compound, symmetry, method, formation energy per atom [eV atom⁻¹]
AlGePo, R-3m, DFT-r2SCAN, -0.20
LiRh3Sc2, P-3m1, DFT-r2SCAN, -0.78
FeB-type CuYb, -, r2SCAN+rVV10, -0.22
Pt3Ta, Pmmn, r2SCAN+rVV10, -0.77